a-InGaZnO4 at a low density of 5.24 g/cm³, Ga atom (bonded to 4 O; 3.34 Å from the defect) at an O vacancy holding one H (charge +1; as H on metal; the missing O was bonded to 2 Ga and 1 Zn; nearest metals Ga at 1.7 Å, Zn at 1.8 Å, Ga at 2.8 Å, Zn at 3.4 Å and Ga at 3.7 Å) / LAK on r2SCAN geometries (remark: such values missed their lab check; a learned potential made the glass; the structure isn't a minimum in HSE06; includes a lasting rearrangement of the glass) / C_Q(⁷¹Ga) 10.7 MHz
Ga2O3 with an amorphous structure, Ga atom (bonded to 4 O; 3.55 Å from the defect) at interstitial H (charge -1; as a hydroxyl; nearest metals Ga at 2.5 Å, Ga at 2.5 Å, Ga at 2.6 Å, Ga at 2.7 Å and Ga at 2.7 Å) / LAK on r2SCAN geometries (remark: such values missed their lab check; a learned potential made the glass; metals trap two of the electrons, and in HSE06 such forms are almost never as stable as charge +1; includes a lasting rearrangement of the glass) / C_Q(⁷¹Ga) 11.6 MHz